Formula  Space group  Theory  Remark  Result
NpCoB4  Pbam  r²SCAN  the magnetic order is undecided  net magnetic moment 0.72 μB/atom
cubic NaHS  P2₁3  r²SCAN  -  net magnetic moment 0.00 μB/atom
triclinic Ti₂AlCsO₆  P-1  r2SCAN+rVV10  -  density 4.23 g/cm³; energy above competing phases -2 meV/atom
orthorhombic CdLi₂O₂  Fdd2  HSE06  -  volume 10.9 Å³/atom
TiTaZn  P4/nmm  r²SCAN  -  formation energy -0.07 eV/atom
rhombohedral Al₂CdSeS₃  R-3m  PBE  -  density 3.91 g/cm³; energy above competing phases 36 meV/atom; cohesive energy 3.68 eV/atom
ZrB  Pmmm  PBE  -  volume 13.5 Å³/atom
Rb2KHoF6  P21/c  r2SCAN+rVV10  -  volume 19.1 Å³/atom
NaCuMnTe2  P-6m2  r²SCAN  -  formation energy -0.59 eV/atom
monoclinic FeSr₂GeO₅  Cc  r2SCAN+U  -  volume 14.4 Å³/atom
orthorhombic IrAuF₇  Imma  PBE  -  density 4.41 g/cm³; energy above competing phases 40 meV/atom; cohesive energy 3.34 eV/atom
tetragonal WMgSr₂O₆  -  r²SCAN  -  electronic permittivity by r2SCAN 4.03